Calculated properties

compound; space group; functional; net magnetization [μB per atom]
AsCl₇; P2₁/m; r2SCAN+D4; 0.00
HgCs₂F₄; I4/mmm; DFT-HSE06; 0.00